First-principles data

crystal & space group & case & theory & formation energy [eV/atom] & experiment \\
\hline
Pt$_{10}$As$_{3}$Te$_{17}$ & P1, no. 1 & - & r2SCAN meta-GGA & -0.40 & - \\
Ba$_{2}$SnS$_{4}$ & Pnma, no. 62 & - & r2SCAN meta-GGA & -1.65 & - \\
Sc$_{9}$Os$_{6}$Te$_{2}$ & P4mm, no. 99 & - & r2SCAN meta-GGA & -0.58 & - \\
tetragonal WSi2 & I4/mmm & - & r2SCAN meta-GGA & -0.31 & formation enthalpy -92 kJ/mol (MoSi2-type, C11b, 298 K) \\
Li$_{2}$MgO$_{2}$ & P$\bar{3}$m1, no. 164 & - & r2SCAN meta-GGA & -2.35 & - \\
LiNdTi2O6 & Pmc21 & - & r2SCAN meta-GGA & -3.35 & - \\
ordered Cs$_{1.5}$K$_{1.5}$Ba$_{2}$TaO$_{6}$ & C2/m, no. 12 & - & r2SCAN+rVV10 & -2.58 & - \\
HfTa$_{2}$C$_{3}$ & P6$_{3}$mc, no. 186 & - & r2SCAN meta-GGA & -0.85 & - \\
ZrTaN$_{2}$ & P6$_{3}$/mmc, no. 194 & non-spin-polarized & r2SCAN meta-GGA & -1.51 & - \\
Ni$_{4}$In$_{2}$N & I4$_{1}$/amd, no. 141 & - & r2SCAN meta-GGA & -0.09 & - \\
Na$_{6}$LiAl$_{3}$Ge$_{2}$O$_{12}$ & Pc, no. 7 & - & r2SCAN meta-GGA & -2.39 & - \\
V$_{14}$Cd$_{3}$C$_{7}$ & R3m, no. 160 & - & r2SCAN meta-GGA & -0.45 & - \\
ZrS & C2/m, no. 12 & - & r2SCAN meta-GGA & -1.62 & - \\
Cs$_{4}$MgAl$_{3}$Si$_{4}$ & P$\bar{4}$2m, no. 111 & - & r2SCAN meta-GGA & -0.10 & - \\
ordered K$_{0.5}$Li$_{0.5}$BaB$_{6}$Se & Imm2, no. 44 & - & r2SCAN meta-GGA & -0.65 & - \\
Na3Li(C2O4)2 & P1 & - & r2SCAN+rVV10 & -1.69 & - \\